Calculations on GaBAs2 (space group P-4m2) with PET-OMat-S (machine-learned potential) (remark: doubtful: the cell and its end members may not have kept one structure) yield an energy relative to the composition-weighted average of GaAs and BAs in their F-43m forms of 182.7 meV/atom.